Calculated properties

Crystal; System; Functional; Remark; Calculated median HOMO–LUMO gap at the Γ point, tail states included [eV]
amorphous SiN:H network in which H makes up 20% of the atoms (Si44N62H26 cell); 132-atom supercells, 5 samples; PBE0-D3(BJ) on r²SCAN+rVV10 geometries; the glass is a bond-switching model; 5.73
a-MgSiO3; 110-atom supercells, 5 samples; PBE0-D3(BJ) on r²SCAN+rVV10 geometries; a learned potential made the glass; 6.20
amorphous Al3O3N; over 5 cells of 112 atoms; rev-vdW-DF2 on r²SCAN+rVV10 geometries; a learned potential made the glass; 3.13
amorphous organosilicate dielectric (SiCOH) with a CH2 bridge fraction of 0.25 (model composition Si32C16O48H32); 128-atom supercells, 5 samples; PBE0-D3(BJ) on r²SCAN+rVV10 geometries; the glass is a bond-switching model; 7.08